A Ga atom (neighbours O at 1.87, 1.89, 1.93 and 1.94 Å; H at 1.81 Å; nearest metal In at 3.02 Å; 1.81 Å from the defect) at interstitial H (charge -1; as H on metal; nearest metals Ga at 1.8 Å, In at 1.8 Å, Zn at 2.5 Å, In at 2.8 Å and Ga at 2.8 Å) in amorphous multicomponent oxide with In, Ga and Zn cations in a mole ratio of 4:2:3 was studied in LAK on r2SCAN geometries (remark: such values missed their lab check; a learned potential made the glass; usually not the lowest form at this charge), where its ⁷¹Ga C_Q equals -12.1 MHz and its asymmetry η_Q of the quadrupole coupling tensor equals 0.39. An O atom (neighbours Zn at 1.95 Å (which has 4 O), Zn at 1.99 Å (5 O), Zn at 2.06 Å (5 O), In at 2.16 Å (6 O)) in amorphous In-Ga-Zn oxide (In:Ga:Zn = 1:1:2) (defect-free, quenched sample 6) was studied in r2SCAN ΔSCF (remark: not checked against measurements; a learned potential made the glass), where its E_B(O 1s) − ⟨E_B(O 1s, defect-free film)⟩ equals -0.42 eV.